Calculated properties

According to r2SCAN, an In atom (bonded to 5 O; 3.20 Å from the defect) at an O vacancy (charge 0; the missing O was bonded to 1 In and 2 Ga; nearest metals Ga at 1.5 Å, Ga at 1.7 Å, In at 2.4 Å, In at 3.2 Å and Ga at 3.6 Å) in amorphous InGaZnO4 (cooled at 3 K/ps) (remark: not checked against measurements; a learned potential made the glass; with the core hole its sign may differ) has an initial-state In 1s binding-energy shift (relative to its element's mean in the defect-free film) of -0.05 eV and an initial-state In 1s binding-energy shift (relative to the same atom without the defect) of -0.07 eV. At the r²SCAN with HSE06 band edges level, F incorporated on the O sublattice in sapphire (aluminium oxide) (remark: a charge may not be stable; a further charge may be stable; this method missed its lab check) shows a highest stable charge of 1 e and a lowest stable charge of -1 e. At the HSE06 ΔSCF on r²SCAN+rVV10 geometries level, a Cl atom (in Cl2Hf; bonded to Hf; one of 2 alike) of the adsorbed product of the step O-H* + O-HfCl3* → (O)2HfCl2* + HCl (earlier: HfCl4 binds at O-H and loses Cl as HCl) on (101)-oriented α-cristobalite SiO2 with a single-silanol surface concentration of 4.9 × 10¹⁴ cm⁻² (adsorption density 0.61 nm⁻²) (remark: not checked against measurements; the product may have lower forms) shows a core-level Cl 2p3/2 binding-energy shift (relative to Cl bonded to Hf in gaseous HfCl4) of -0.96 eV. According to optB88-vdW//rev-vdW-DF2, the Si2H6(a) → SiH3SiH2(a) + H(a) step on the C49-TiSi2(021) slab terminated by Si (bulk cell with a < c < b) (remark: not checked against measurements) has a reaction energy (each species adsorbed separately) of -1.03 eV. According to HSE06 ΔSCF on r²SCAN geometries, a N–Ni defect pair (N_Si–Ni_i) in elemental silicon (charge +1, atom: N with 3 Si at 1.88 to 1.93 Å and 1 Ni at 1.93 Å, part of the defect) (remark: such values missed their lab check; one k-point can split like atoms by about 0.3 eV) has a core-level N 1s binding-energy shift (relative to N on Si's site at charge -1) of 1.58 eV. According to r²SCAN+rVV10, a free-standing (111) film of 8 cation layers cut from polar orthorhombic (Pca21) HfO2 (polar axis c, with 4 H2O taken up on each face per 45 Å² cell) (remark: not checked against measurements) has a polar displacement in the film's middle as a share of the bulk's (along the bulk's direction) of 74 %, a polar displacement of the cations relative to the anions in the film's middle (in-plane magnitude) of 0.217 Å and a polar displacement of the cations relative to the anions in the film's middle (toward the positive face) of 0.062 Å. According to r²SCAN-D4/SMD//B3LYP-D4 with 12 explicit outer waters, the dissociation of aqueous [BF2(OH)(H2O)] into H⁺ and [BF2(OH)2]⁻ (remark: the same calculation in ωB97M-V/SMD missed its lab check; the method's mean absolute error on like measurements is 2.6 log units) has a pKa at 25 °C of 2.1. At the RPBE-D3//r²SCAN+rVV10 level, SiH2Cl2/β-Si3N4(0001) (clean surface) (coverage 0.67 per nm², reacted: split into SiH2Cl (on N and Si) and Cl (on Si), 1 Si-Cl bond opened) (remark: not checked against measurements; the surface is metastable, as it has a lower form; other products may be lower) shows a reactive adsorption energy from the gas (negative if exothermic) of -3.48 eV. According to r²SCAN+rVV10, cubic TaN(100) + 15.6 Cl/nm² (adsorbed on the bare surface) (0.77 nm² surface cell) (remark: a rebuilt layer, which a real surface needn't reach; from a provisional projection; r2SCAN+rVV10's magnetism here may be an artefact; the slab may be too thin; the starting surface has a lower form) has a mean ICOHP of the intact back bonds to N before the modification (surface Ta bonded to 1 Cl of the added atoms) of -3.91 eV and a mean ICOHP of the intact back bonds to N after the modification (surface Ta bonded to 1 Cl of the added atoms) of -3.97 eV. At the harmonic transition-state theory on rev-vdW-DF2 level, the reaction CF3C(O)2CHC(CF3)O* → hfac* + O* on Cu(111) (hfac: hexafluoroacetylacetonate) (remark: this method missed its lab check on barriers) shows a log10 of the forward rate constant in s⁻¹ (200 °C) of 9.6, a log10 of the forward rate constant in s⁻¹ (300 °C) of 10.3, a log10 of the forward rate constant in s⁻¹ (400 °C) of 10.8 and a log10 of the backward rate constant in s⁻¹ (300 °C, per site at unit coverages) of 9.8. At the r²SCAN-D4//ωB97X-D3(BJ) level, the gas-phase dissociative electron attachment e⁻ + GaMe2(tBu) → GaMe2 + tBu⁻ (remark: not checked against measurements) shows a thermochemical threshold energy at 0 K of 2.65 eV. At the r²SCAN+rVV10 level, a freestanding (101)-oriented ZrO2 thin film 8 cation layers thick, cut from the ferroelectric orthorhombic Pca2_1 phase (polarization along c, 1 OH⁻ adsorbed on the positive surface and 1 H⁺ on the negative surface per 37 Å² cell) (remark: not checked against measurements) shows a mean bond length of O bound to 2 cations (at the polarization's negative face) of 1.98 Å, a mean Bader charge of O bound to 2 cations (at the polarization's negative face) of -1.25 e, a mean bond length of O bound to 3 cations (at the polarization's negative face) of 2.16 Å, a mean Bader charge of O bound to 3 cations (at the polarization's negative face) of -1.32 e, a mean bond length of OH bound to 2 cations (at the polarization's negative face) of 2.24 Å and a mean Bader charge of OH bound to 2 cations (at the polarization's negative face) of -0.72 e.